Compound; Symmetry; Theory; Remark; Softest optical mode frequency at q = 0 (negative if unstable) [1/cm]
orthorhombic Co2HfMoSi4; Pmmm, no. 47; PBEsol; -; -96.57
CdHgSeTe; Pmm2; PET-OMat-S (machine-learned potential); -; 23.50
rhombohedral BeMgMn2Te4; R3m, no. 160; MACE-MPA-0 (machine-learned potential); not the ground state; 28.87
tetragonal MnNi6Ta; P4/mmm, no. 123; PET-OMat-S (machine-learned potential); -; 128.4
tetragonal In2O5Pb3Se; P4/mmm, no. 123; r2SCAN; -; -153.9
tetragonal CS2; P42/mnm, no. 136; LDA; -; 51.89
tetragonal KSe4TaTl2; I-42m, no. 121; GAM; -; 21.09
NbSbO5; P4/nmm; PET-MAD-S 1.6 (machine-learned potential); -; -98.92
tetragonal Al4Sb2SeSn; I-42m, no. 121; PBEsol; -; 60.38
orthorhombic AlCoErGa; Cmc21, no. 36; PET-OMat-S (machine-learned potential); -; 85.32
triclinic Au3Ba8Cu3Zn2; P1, no. 1; PET-OMat-S (machine-learned potential); -; 31.63
COSe; R3m; LDA; -; 94.12